Formula  Space group  System  Functional  Remark  Result
Hf2Ta3NbC6  Pm  neutral Hf vacancy (site 2 of 2), 24-atom cell  vdW-DF2  -  D(E) averaged from about 0.4 eV below to about 0.4 eV above E$_{F}$ 0.267 states/eV per atom
Sn$_{2}$WMoS$_{8}$  Pmm2, no. 25  gallium substitutional on tin (site 1 of 2), site fraction 1/4  PET-OMat-S (machine-learned potential)  doubtful: it includes the strain energy of another functional's geometry  substitutional energy -0.5 eV
Nb$_{2}$TiMoS$_{8}$  Pm, no. 6  -  PET-MAD-S 1.6 (machine-learned potential)  -  formation energy -1.1 eV/atom
(1 0 0)-oriented ScAlO$_{3}$ surface  C2/m, no. 12  thickness t = 6.2 Å  PBEsol  -  VBM depth below vacuum 6.6 eV
In$_{2}$Ga$_{3}$Al$_{3}$N$_{8}$  Pm, no. 6  neutral indium monovacancy (site 1 of 2), 32 atoms per supercell  PBEsol  doubtful: the moment doesn't fit the electron count, so bands are partly filled on this k-mesh  net μ$_{spin}$ per cell 2.596 μB; largest single-site spin moment (m$_{max}$) 0.451 μB
MgTaNbO6  P42nm  (100) surface, 7.2 Å film  PBEsol  doubtful: it includes the strain energy of another functional's geometry  surface energy σ 1.2 J m⁻²
(11$\bar{2}$0)-oriented Mg$_{3}$P$_{2}$ surface  P$\bar{3}$m1, no. 164  thickness t = 12.4 Å  PBE0@PBE  -  VBM depth below vacuum 5.0 eV
CoNiAl$_{2}$  P2/m, no. 10  copper substitutional on nickel, 12.5% Cu-doped  PBE  -  D(E) averaged from about 0.4 eV below to about 0.4 eV above E$_{F}$ 0.720 states/eV per atom; spin polarization ratio near the Fermi energy -32.16 %; largest single-site spin moment (m$_{max}$) 0.710 μB